First-principles data

MGGAC run on orthorhombic YScSb2 (010) in Pmmn, 12.0 Å film finished: density of states within about 0.2 eV of the Fermi level = 0.078 states/eV per atom
mBEEF run on trigonal CdI2 (cadmium(II) iodide) in P-3m1, two-dimensional structure, 3 layers finished: ionization potential = 6.92 eV
DFT-LDA run on Sc2GeSb2Te7 in P-3m1 finished: calculated widest gap near the Fermi level = 0.277 eV, calculated gap between filled and empty levels = 0.277 eV
GGA-PBEsol run on tetragonal MnPd3Zn4 in P4/mmm finished: net magnetic moment = 0.35 μB per atom
HISS run on Pd in Fm-3m, (311) surface, 10.5 Å film finished: work function = 5.06 eV [experiment: Pd (Fm-3m): work function 5.22 eV (polycrystal, photoelectric effect)]
r²SCAN run on trigonal URuSn in P31m, neutral missing ruthenium atom (next to 6 Sn and 3 U), 27-atom cell finished: density of states within about 0.4 eV of the Fermi level = 0.969 states/eV per atom, spin polarisation near the Fermi level = 38.03 %, net spin moment of the cell = 17.05 μB, largest spin moment on one atom = 2.045 μB
r²SCAN run on tetragonal ordered Cs0.5Li0.5Cl (001) in P4/nmm, 9.4 Å film finished: electron affinity = 0.52 eV
r²SCAN run on Mg4Ag5Bi in P4/mmm, Mn substituting for Bi, 1 in 4 (remark: doubtful) finished: density of states within about 0.4 eV of the Fermi level = 0.247 states/eV per atom
HSE run on tetragonal Ta2NbMo5 (100) in I4/mmm, 4.5 Å film (remark: doubtful: it includes the strain energy of another functional's geometry) finished: surface energy = 3.08 J/m²
DFT-LDA run on tetragonal Na2MgSnSe4 (100) in I-4, 17.2 Å film finished: electron affinity = 4.41 eV
optB88-vdW run on AlB2-type zirconium diboride (10-11), 12.9 Å film finished: density of states within about 0.2 eV of the Fermi level = 0.222 states/eV per atom
r2SCAN+rVV10 run on Ti3Si in Cmcm, Ge substituting for Si, 1 in 8 (remark: doubtful: the cells may differ in a second way, such as a distortion that only some of them made, so their differences needn't come from the stated change) finished: density of states within about 0.4 eV of the Fermi level = 0.980 states/eV per atom
HSE run on LaZnRhGe2 in I-4m2, neutral C interstitial, 25-atom cell finished: density of states within about 0.4 eV of the Fermi level = 0.327 states/eV per atom
WC run on orthorhombic Ag4Al3 (100) in Immm, 7.6 Å film finished: density of states within about 0.2 eV of the Fermi level = 0.309 states/eV per atom
HSE run on pyrite-type magnesium peroxide, manganese replacing magnesium, 1 in 16 finished: lattice constant a = 4.849 Å, mean distance from the doped site to its 6 nearest neighbours = 2.159 Å, change in volume per atom = 0.944 %
DFT-LDA run on trigonal Cd2Zn4SeTe5 in P3m1, neutral missing tellurium atom (site 2 of 5), 36-atom cell, from the pure elements (remark: doubtful: it includes the strain energy of another functional's geometry) finished: formation energy = 3.43 eV